Calculated properties

With vdW-DF-cx, we obtain for Ca3LaSe4 (Cmmm) (-0.75% axial strain in the [010] direction) a calculated bandgap energy of 0.00 eV. Calculations on InFeGaF6 (C2) (↑↓↑↓ spin order) with HSE06 yield a calculated bandgap energy of 3.55 eV. Calculations on Pt4NiHg (P4/mmm) (on the lattice of Pt4NiZn) with r2SCAN yield a calculated bandgap energy of 0.00 eV. Calculations on NbS (P63/mmc) (started as wurtzite) with PBEsol+DMFT yield a calculated bandgap energy of 0.00 eV. Calculations on Cs2SrF4 (I4/mmm) with HSE06 yield a calculated bandgap energy of 7.68 eV. Calculations on FeGe2F6 (P-1) (under biaxial strain of -3% in the (001) plane) with HSE06 yield a calculated bandgap energy of 3.38 eV. With PBEsol+D3(BJ), we obtain for C10H6Te2 (P-1) (at 0.5 GPa) a calculated bandgap energy of 1.95 eV. With optB86b-vdW, we obtain for V6ON5 (I4/mmm) (lattice parameters set to Nb6ON5 values) a calculated bandgap energy of 0.00 eV. With r2SCAN, we obtain for Zr4N3 (R3m) a calculated bandgap energy of 0.00 eV. Calculations on Mg2Pt4AlGa3 (Pmm2) with PBEsol yield a calculated bandgap energy of 0.00 eV. With PBEsol, we obtain for Zr6MoCu (Pmmm) a calculated bandgap energy of 0.00 eV. With PBEsol, we obtain for LaAlTiO5 (C2/c) (under biaxial strain of +3% in the (001) plane) a calculated bandgap energy of 3.39 eV.